rev-vdW-DF2 gives atomic H coadsorbed with 15.5 preadsorbed Si atoms per nm² on Ir(111) (periodic surface cell of 1.61 square nanometres) a minimum adsorbate–surface H–Si distance of 1.49 Å.
rev-vdW-DF2 predicts that atomic H adsorbed on Ni/Si-terminated NiSi(111) precovered with 1.9 (Cp) per nm² (periodic surface cell of 1.54 square nanometres) has a minimum adsorbate–surface H–Si distance of 1.51 Å.
rev-vdW-DF2 gives SiH4 adsorbed on Si-terminated tetragonal MoSi2(112) precovered with 12.1 O per nm² (1.24 nm² cell) (remark: the surface itself rearranges; the layer has a lower arrangement that the search missed; may include a further rebuilding of the surface) a minimum adsorbate–surface H–Si distance of 1.85 Å and a length of the longest Si-H bond within the adsorbed species of 1.54 Å.
r2SCAN+rVV10 gives atomic H adsorbed on Si(111), with one OH on each top Si atom (adsorbate density 0.87 nm^-2) (remark: an idealized termination; a bond of the surface opens) a shortest H-Si bond length between adsorbate and surface of 1.49 Å.